Calculations on Y₂Bi₂O (yttrium bismuth oxide) (C2/m) with Eliashberg theory (on r2SCAN's linear response, with PBEsol's spin-orbit correction) yield an electronic heat capacity coefficient calculated with r2SCAN, after any correction for spin-orbit interaction of 3.40 mJ/(mol K²), an anisotropic Eliashberg T_c (r2SCAN, with any spin-orbit correction) of 0.0 K, a λ of 0.31, a T_c (iso. Eliashberg, r2SCAN, incl. any SOC correction) of 0.0 K, a λ × mean-squared phonon energy from r2SCAN (SOC correction included, if any) of 78 meV² and an Allen-Dynes logarithmic average frequency ω_ln (r2SCAN, any SOC correction included) of 9.9 meV.